formula  space group  case  functional  remark  result
NbC  Fm-3m  interstitial Mg  RPBE on r²SCAN geometries  not checked against measurements; the ideal crystal is unstable in this method  solution energy of Mg relative to bulk Mg 8.53 eV
interstitial Ni in amorphous La2Si2O7  -  charge q = +3, E_F − E_VBM = E_g/2, mean of the per-cell minimum-energy sites  r²SCAN+rVV10 on r²SCAN geometries  not checked against measurements; a learned potential made the glass; the glass settled further in some cells  solution energy relative to bulk Ni 2.89 eV; incorporation energy relative to an isolated Ni atom -1.96 eV
orthorhombic titanium disilicide  Cmcm  Cd at the Si position (Cd_Si), most stable of the symmetry-inequivalent sites  DFT-r2SCAN  not checked against measurements  solution energy of Cd relative to bulk Cd and bulk Si 1.24 eV
cubic gold dialuminide  Fm-3m  Co at the Al position (Co_Al), chemical potentials bounded by the elemental phases or spontaneous vacancy formation, competing compounds not considered  PBEsol on r²SCAN geometries  not checked against measurements  dissolution energy of Co from bulk Co (Au-rich) 1.15 eV; dissolution energy of Co from bulk Co (Al-rich) 1.82 eV